Simulation summary

formula  symmetry  case  theory  remark  E − E(P1 order, 67% unlike pairs) [meV/atom]
CdAg2GeTe3S  P1  50% unlike-species pairs, P1 ordering  DFT-LDA  doubtful: it includes the strain energy of another functional's geometry  6.074